Simulation summary

gas-phase ion-pair formation e⁻ + SiCpF → SiCp⁺ + F⁻ + e⁻
functional: PBE0-D3(BJ)//ωB97X-D3(BJ)
remark: not checked against measurements
thermochemical threshold energy at 0 K: 7.89 eV

the gas-phase dissociative electron attachment e⁻ + GaCl2(AsH3) → GaCl2⁻ + AsH3
functional: ωB97M-V//ωB97X-D3(BJ)
remark: not checked against measurements
thermochemical threshold energy at 0 K: -2.80 eV

reaction MgCl(OH)(g) + e⁻ → Mg(OH)⁺(g) + Cl(g) + 2e⁻
functional: PBE0-D3(BJ)//ωB97X-D3(BJ)
remark: not checked against measurements
thermochemical threshold energy at 0 K: 12.21 eV

dissociative electron attachment to gas-phase NbO(OH)3 forming OH⁻ and NbO(OH)2
functional: r2SCAN-D4//ωB97X-D3(BJ)
remark: not checked against measurements
thermochemical threshold energy at 0 K: 3.47 eV